formula & symmetry & functional & result & experimental value \\
\hline
Be$_2$Cd$_3$S$_3$Se$_2$ & R3m & DFT-r2SCAN & density 4.593 g/cm³; mean distance to the nearest neighbour 2.349 Å; lattice constant a 3.907 Å; lattice constant c 49.99 Å; mean distance from the Be site to its 4 nearest neighbours 2.285 Å & - \\
ordered Ge$_{0.6}$Sn$_{0.4}$SSe & P3m1 & r²SCAN+D3(BJ) & density 4.947 g/cm³; mean distance to the nearest neighbour 2.540 Å; lattice constant a 3.601 Å; lattice constant c 30.19 Å; mean distance from the Ge site to its 6 nearest neighbours 2.512 Å & - \\
KLiWO$_4$ & I-4 & DFT-HSE06 & density 3.911 g/cm³; mean distance to the nearest neighbour 1.949 Å; lattice constant a 5.652 Å; lattice constant c 7.812 Å; mean distance from the K site to its 12 nearest neighbours 3.166 Å & - \\
AlZr$_3$ & Pmm2 & DFT-r2SCAN & density 5.817 g/cm³; mean distance to the nearest neighbour 3.056 Å; lattice constant a 3.149 Å; lattice constant b 5.067 Å; lattice constant c 5.379 Å; mean distance from the Al site to its 12 nearest neighbours 3.112 Å & AlZr3 (Pm-3m): density 5.971 g/cm³ (X-ray density) \\
ordered MoTa$_{0.5}$Nb$_{0.5}$C$_2$ & Pmm2 & DFT-PBEsol & density 10.10 g/cm³; mean distance to the nearest neighbour 2.182 Å; lattice constant a 3.105 Å; lattice constant b 4.400 Å; lattice constant c 6.187 Å; mean distance from the Mo site to its 6 nearest neighbours 2.188 Å & - \\
Sr$_3$BAsO$_3$ & P6$_3$/mmc & DFT-r2SCAN & density 4.178 g/cm³; mean distance to the nearest neighbour 2.062 Å; lattice constant a 5.292 Å; lattice constant c 13.00 Å; mean distance from the Sr site to its first shell of neighbours 2.592 Å & - \\
ordered Al$_{0.5}$Ga$_{0.5}$Sb$_{0.25}$As$_{0.75}$ & Pmm2 & DFT-HSE06 & density 4.590 g/cm³; mean distance to the nearest neighbour 2.495 Å; lattice constant a 4.104 Å; lattice constant b 4.104 Å; lattice constant c 11.60 Å; mean distance from the Sb site to its 4 nearest neighbours 2.611 Å & - \\
TiNbZr$_4$Zn$_6$ & I4/mmm & DFT-r2SCAN & density 7.129 g/cm³; mean distance to the nearest neighbour 2.808 Å; lattice constant a 4.680 Å; lattice constant c 19.10 Å; mean distance from Ti to its 8 nearest neighbours 2.745 Å; mean distance from Nb to its 8 nearest neighbours 2.745 Å & - \\